Calculated properties

Task: estimate the r²SCAN result for PaO2Br (space group Cmcm).
Answer: cell volume per atom 22.1 Å³/atom

Q: What does r²SCAN give for CaAl2C2 (space group Pnma)?
A: The net spin moment is 0.00 μB/atom.